1. rutile tin dioxide, La-for-Sn substitution (La_Sn), charge state -1: r2SCAN on-site force constant of La (softest direction) 9.4 eV/Å², on-site force constant of La (intermediate direction) 19.8 eV/Å², on-site force constant of La (stiffest direction) 23.7 eV/Å²